DFT results

Crystal	Symmetry	Method	Theoretical energy gap [eV]
AuGaSeTe	P3m1	DFT-r2SCAN	0.00